Simulation summary

1. Ti-Mo-Cu compound Ti3Mo2Cu5 (space group P3m1): r2SCAN ΔHf 0.20 eV per atom
2. Mg-Sm-Nd compound Mg2SmNd (space group Fm-3m): r2SCAN ΔHf -0.03 eV per atom
3. YCu2PS2 (space group I4/mmm): MACE-MPA-0 (machine-learned potential) ΔHf -0.52 eV per atom
4. Mn2MgB2 (manganese magnesium boride) (space group Cmmm): LDA (remark: doubtful: it includes the strain energy of another functional's geometry) ΔHf -0.33 eV per atom
5. BaHf3O6 (barium hafnium oxide) (space group P4/mmm): r2SCAN (remark: doubtful: it includes the strain energy of another functional's geometry) ΔHf -2.99 eV per atom
6. HfZr3N4 (hafnium zirconium nitride) (space group P4/mmm): PBE ΔHf -1.76 eV per atom
7. MnCoCr4O8 (space group F-43m): PBE+U ΔHf -2.23 eV per atom
8. PbMnPtO4 (lead manganese platinum oxide) (space group Pbam): PBE+U ΔHf -1.39 eV per atom
9. HfTi3Si2Ge2 (space group Pm): r2SCAN ΔHf -0.73 eV per atom
10. YGaAlN3 (yttrium gallium aluminum nitride) (space group P3m1): PET-MAD-S 1.6+D3(BJ) (machine-learned potential) ΔHf -1.12 eV per atom
11. Mn3Ni3BiP2 (space group P-6): PBE ΔHf -0.23 eV per atom
12. PbSi2Ge3 (space group I-4m2): SevenNet-l3i5 (machine-learned potential) ΔHf 0.12 eV per atom